DFT results

Task: estimate the DFT-r2SCAN result for Au₂In₆Sn (P3̄m1, No. 164) (-1.2% (0001) biaxial strain).
Answer: lattice parameter a 4.643 Å, lattice parameter c 24.55 Å, calculated density 8.707 g/cc, mean NN distance 2.883 Å, minimum first-shell coordination distance d_min of Sn 2.986 Å and distance from Sn to its farthest first-shell neighbor 3.330 Å

Task: estimate the DFT-PBE result for HfZr₄CN₄ (R3m, No. 160) (-1.5% (0001) biaxial strain).
Answer: lattice parameter a 3.213 Å, lattice parameter c 40.34 Å, calculated density 8.447 g/cc, mean NN distance 2.271 Å, minimum first-shell coordination distance d_min of Hf 2.245 Å and distance from Hf to its farthest first-shell neighbor 2.249 Å

Q: What does DFT-PBE give for a 2D sheet of GeSb₂Te₄ (GST124)?
A: The lattice parameter a is 4.286 Å, the mean NN distance is 3.004 Å and the vertical distance between the top and bottom atoms is 10.86 Å.

Task: estimate the DFT-PBEsol result for Li₂IrGa (F4̄3m, No. 216).
Answer: lattice parameter a 5.950 Å, calculated density 8.696 g/cc and mean NN distance 2.577 Å